| Formula | Space group | System | experiment | Theory | Remark | Result |
|---|---|---|---|---|---|---|
| N<sub>4</sub>TaTi<sub>2</sub>Zr | C2/m, #12 | in the unit cell of HfZrTi<sub>2</sub>N<sub>4</sub> | - | DFT-LDA | - | near-Fermi-level density of states (DOS, window half-width ≈ 0.2 eV) 0.422 states/eV per atom |
| AuFe<sub>6</sub>Pt | P4/mmm, #123 | ε_[110] = +1.5%, uniaxial | - | DFT (PBE) | - | near-Fermi-level density of states (DOS, window half-width ≈ 0.2 eV) 0.968 states/eV per atom; spin polarisation near the Fermi level -68.96 %; largest atomic spin magnetic moment 2.708 μB |
| NiSe | Fm-3m, #225 | - | - | DFT (PBE) | - | near-Fermi-level density of states (DOS, window half-width ≈ 0.2 eV) 0.717 states/eV per atom; mean Fermi velocity ⟨v<sub>F</sub>⟩ 7.109 10⁵ m/s |
| As<sub>2</sub>NiSn | R3m, #160 | ε_[11-20] = -2%, uniaxial | - | DFT (PBE) | - | near-Fermi-level density of states (DOS, window half-width ≈ 0.2 eV) 0.617 states/eV per atom; mean Fermi velocity ⟨v<sub>F</sub>⟩ 5.182 10⁵ m/s; energy relative to the unstrained structure 1.303 meV/atom; uniaxial stress (+ tensile, − compressive) -0.931 GPa |
| τ-AlMn | - | - | AlMn (τ, P4/mmm): ordered moment 1.94 μB (for Mn) | DFT-LDA | - | near-Fermi-level density of states (DOS, window half-width ≈ 0.2 eV) 0.604 states/eV per atom; mean Fermi velocity ⟨v<sub>F</sub>⟩ 4.414 10⁵ m/s; spin polarisation near the Fermi level -38.93 %; largest atomic spin magnetic moment 2.022 μB |
| MoS<sub>6</sub>Sr<sub>2</sub>Ti | I4/m, #87 | - | - | DFT (PBE) | - | near-Fermi-level density of states (DOS, window half-width ≈ 0.2 eV) 0.449 states/eV per atom; spin polarisation near the Fermi level 29.26 %; largest atomic spin magnetic moment 0.731 μB |
| SnReS3Se | P3m1 | - | - | optB86b-vdW | - | near-Fermi-level density of states (DOS, window half-width ≈ 0.2 eV) 0.501 states/eV per atom |
| AsBiGa<sub>2</sub> | R3m, #160 | - | - | DFT (PBEsol) | - | near-Fermi-level density of states (DOS, window half-width ≈ 0.2 eV) 0.138 states/eV per atom |
| Al<sub>2</sub>NiTa | I4/mmm, #139 | pressurized to 3 GPa | - | DFT (PBE) | - | near-Fermi-level density of states (DOS, window half-width ≈ 0.2 eV) 0.788 states/eV per atom; mean Fermi velocity ⟨v<sub>F</sub>⟩ 2.738 10⁵ m/s |
| AuSbSn<sub>8</sub> | C222, #21 | +0.75% (001) biaxial strain | - | AM05 | - | near-Fermi-level density of states (DOS, window half-width ≈ 0.2 eV) 0.469 states/eV per atom |
| Nb<sub>2</sub>S<sub>3</sub>Se | - | 2D form | - | DFT (PBE) | - | near-Fermi-level density of states (DOS, window half-width ≈ 0.2 eV) 0.828 states/eV per atom |
| CoFe<sub>2</sub>Ni | Cm, #8 | pressurized to 10 GPa | - | DFT (PBEsol) | - | near-Fermi-level density of states (DOS, window half-width ≈ 0.2 eV) 0.960 states/eV per atom; mean Fermi velocity ⟨v<sub>F</sub>⟩ 2.534 10⁵ m/s; spin polarisation near the Fermi level -45.64 %; largest atomic spin magnetic moment 2.502 μB |
| NbAg | R-3m | - | - | r²SCAN+rVV10 | - | near-Fermi-level density of states (DOS, window half-width ≈ 0.2 eV) 0.843 states/eV per atom; mean Fermi velocity ⟨v<sub>F</sub>⟩ 5.885 10⁵ m/s; ΔE relative to Cmmm 50.11 meV/atom |
| NbO<sub>6</sub>Pb<sub>2</sub>Zr | P4mm, #99 | - | - | DFT (PBE) | - | near-Fermi-level density of states (DOS, window half-width ≈ 0.2 eV) 0.275 states/eV per atom; ΔE relative to Fm-3m -8.10 meV/atom |
| Al<sub>4</sub>Pt | C2/m, #12 | pressurized to 10 GPa | - | DFT (PBEsol) | - | near-Fermi-level density of states (DOS, window half-width ≈ 0.2 eV) 0.300 states/eV per atom |
| Ge<sub>4</sub>PbSi<sub>2</sub>Sn | Fmm2, #42 | -4.5% (001) biaxial strain | - | DFT (PBEsol) | - | near-Fermi-level density of states (DOS, window half-width ≈ 0.2 eV) 0.090 states/eV per atom; energy relative to the unstrained structure 37.02 meV/atom; mean in-plane normal stress in the tension-positive convention -5.384 GPa |
| GeSe<sub>6</sub>SrTe | P312, #149 | - | - | r2SCAN meta-GGA | doubtful | near-Fermi-level density of states (DOS, window half-width ≈ 0.2 eV) 0.231 states/eV per atom |
| MgP<sub>2</sub>Rh | R3m, #160 | - | - | revPBE | - | near-Fermi-level density of states (DOS, window half-width ≈ 0.2 eV) 0.535 states/eV per atom; mean Fermi velocity ⟨v<sub>F</sub>⟩ 4.818 10⁵ m/s |
| ordered InTe0.5Se0.25S0.25 | I-4m2 | +4.5% biaxial strain in the (001) plane, other dimensions held | - | DFT (PBEsol) | - | near-Fermi-level density of states (DOS, window half-width ≈ 0.2 eV) 0.439 states/eV per atom; mean in-plane normal stress in the tension-positive convention 3.922 GPa |
| B2 MnRh | - | - | MnRh (tetragonal CuAu (L1_0) type, P4/mmm): ordered moment 2.3 μB (for Mn, 77 K, neutron diffraction) | revPBE | - | near-Fermi-level density of states (DOS, window half-width ≈ 0.2 eV) 0.828 states/eV per atom; spin polarisation near the Fermi level 79.62 %; largest atomic spin magnetic moment 3.461 μB |
| CoCu<sub>2</sub>Pt<sub>2</sub> | R3m, #160 | uniaxially strained by +3% along [11-20], zero transverse strain | - | DFT (PBEsol) | - | near-Fermi-level density of states (DOS, window half-width ≈ 0.2 eV) 0.820 states/eV per atom; spin polarisation near the Fermi level -54.20 %; largest atomic spin magnetic moment 1.823 μB; energy relative to the unstrained structure 12.80 meV/atom; uniaxial stress (+ tensile, − compressive) 9.890 GPa |
| CoMnNi<sub>6</sub> | Pmm2, #25 | - | - | r2SCAN meta-GGA | - | near-Fermi-level density of states (DOS, window half-width ≈ 0.2 eV) 0.893 states/eV per atom; spin polarisation near the Fermi level -68.87 %; largest atomic spin magnetic moment 3.536 μB |
| MnVO4 | Cmmm | +1% biaxial strain in the (001) plane | - | DFT (PBE) | - | near-Fermi-level density of states (DOS, window half-width ≈ 0.2 eV) 0.442 states/eV per atom; spin polarisation near the Fermi level 6.96 %; largest atomic spin magnetic moment 2.829 μB; energy relative to the unstrained structure 1.872 meV/atom; mean in-plane normal stress in the tension-positive convention 3.426 GPa |
| MoPBr | P-6m2 | at 6 GPa | - | LDA (VWN) | - | near-Fermi-level density of states (DOS, window half-width ≈ 0.2 eV) 0.763 states/eV per atom |
| SbAlNP | R3m | on the lattice of GaAlNP | - | DFT (PBEsol) | - | near-Fermi-level density of states (DOS, window half-width ≈ 0.2 eV) 0.397 states/eV per atom; mean Fermi velocity ⟨v<sub>F</sub>⟩ 5.245 10⁵ m/s |
| RhTe<sub>2</sub> | Pnnm, #58 | ε_[010] = -0.5%, uniaxial | - | DFT (PBEsol) | doubtful: the average over energy may be far from the value at the Fermi level itself, and can even change the other way | near-Fermi-level density of states (DOS, window half-width ≈ 0.2 eV) 0.721 states/eV per atom |
| S<sub>2</sub>Ta | - | 2D form | - | r2SCAN meta-GGA | - | near-Fermi-level density of states (DOS, window half-width ≈ 0.2 eV) 0.512 states/eV per atom; mean 2D Young's modulus 97.34 N/m |
| Fe6PdNi | P4/mmm | -4.5% biaxial strain in the (001) plane | - | DFT (PBEsol) | doubtful | near-Fermi-level density of states (DOS, window half-width ≈ 0.2 eV) 0.996 states/eV per atom; spin polarisation near the Fermi level -57.92 % |
| CsCl-type CuGd | - | - | - | DFT (PBEsol) | - | near-Fermi-level density of states (DOS, window half-width ≈ 0.2 eV) 0.850 states/eV per atom; mean Fermi velocity ⟨v<sub>F</sub>⟩ 4.436 10⁵ m/s; spin polarisation near the Fermi level 2.02 %; largest atomic spin magnetic moment 6.827 μB |
| N<sub>3</sub>Nb<sub>2</sub>Zr<sub>2</sub> | I4/mmm, #139 | uniaxially strained by +3.6% along [110], zero transverse strain | - | DFT (PBE) | - | near-Fermi-level density of states (DOS, window half-width ≈ 0.2 eV) 0.478 states/eV per atom; energy relative to the unstrained structure 18.89 meV/atom; uniaxial stress (+ tensile, − compressive) 12.79 GPa |
| IrRu | P-6m2, #187 | - | - | rSCAN | - | near-Fermi-level density of states (DOS, window half-width ≈ 0.2 eV) 0.906 states/eV per atom; mean Fermi velocity ⟨v<sub>F</sub>⟩ 5.411 10⁵ m/s |
| Nd<sub>2</sub>NiO<sub>4</sub> | I4/mmm, #139 | - | - | DFT (PBE) | not the ground state; doubtful | near-Fermi-level density of states (DOS, window half-width ≈ 0.2 eV) 0.512 states/eV per atom; spin polarisation near the Fermi level 49.40 % |